DFT results

Compound; Space group; System; Functional; Result
Sc5PS4; Immm; (001) surface, 9.1 Å film; HISS; near-Fermi-level density of states (DOS, window half-width ≈ 0.2 eV) 0.480 states/eV per atom
Sn5CdTeS5; Cm; -; SevenNet-l3i5 (machine-learned potential); θD from the mean sound velocity 162.4 K